- YAlWO6 in P312: LMBJ computed bandgap energy 4.5 eV
- InGa3PAs3 in #38: DFT-PBEsol lowest optical phonon frequency at Γ (imaginary shown as negative) 42.05 1/cm
- MgZn3Se3Te in #38: DFT (r2SCAN) reciprocal of the direction-averaged inverse hole effective mass 0.293 mₑ
- CoGaSn in #216: PET-OMAD-S (machine-learned potential) Voigt–Reuss–Hill shear modulus 45.08 GPa, VRH Young's modulus 119.0 GPa, elastic tensor component C11 172.7 GPa, elastic tensor component C12 79.24 GPa, elastic tensor component C44 44.02 GPa, ν_VRH 0.320
- LuRuIn5 in #123: PET-MAD-S 1.6 (machine-learned potential) ΔH_f -0.3 eV atom⁻¹
- In2AlGaSe6 in #1: DFT (r2SCAN) (remark: without LO-TO splitting) highest Γ-point phonon frequency 392 1/cm
- AgAl4 in R-3m: hybrid DFT (HSE06) (remark: doubtful: it includes the strain energy of another functional's geometry) ΔH_f 0.0 eV atom⁻¹
- Au3VTe4 in #215, on the lattice of Ag3VTe4: RS-DDH computed min. direct gap 1.196 eV
- Co2ZnSn in #139: TM total magnetic moment per atom 0.2 μB/atom
- ScSi2NbO8 in #119: DFT-PBEsol elastic tensor component C13 150.7 GPa, elastic tensor component C33 474.9 GPa, elastic tensor component C44 105.4 GPa, ν_VRH 0.296, longitudinal sound speed in the polycrystalline material 9.203 km s⁻¹, transverse acoustic velocity v_T in polycrystalline form 4.957 km s⁻¹
- Cs2SnCl4Br2 in #139: SCAN0 computed bandgap energy 4.4 eV
- Cs3NaTe in #221: PET-MAD-S 1.6 (machine-learned potential) (remark: without LO-TO splitting) highest Γ-point phonon frequency 133 1/cm